DFT results

r2SCAN gives an O atom (bonded to 3 In; 2.87 Å from the defect) at interstitial H (charge -1; as H on metal; nearest metals Zn at 1.6 Å, In at 2.0 Å, Zn at 2.5 Å, Zn at 2.5 Å and Ga at 3.0 Å) in amorphous InGaZnO4 (remark: such values missed their lab check; a learned potential made the glass; usually not the lowest form at this charge) a quadrupole coupling C_Q of ¹⁷O of 3.42 MHz and a field-gradient asymmetry η of 0.23. LAK on r²SCAN geometries gives an O atom (bonded to 2 In and 1 Ga; 3.64 Å from the defect) at interstitial H (charge -1; as H on metal; nearest metals Ga at 1.5 Å, Zn at 1.7 Å, Ga at 2.9 Å, Ga at 3.3 Å and Ga at 3.4 Å) in amorphous phase of In-Ga-Zn-O with 1:4:1 cation stoichiometry (remark: such values missed their lab check; a learned potential made the glass; usually not the lowest form at this charge) a quadrupole coupling C_Q of ¹⁷O of 4.30 MHz.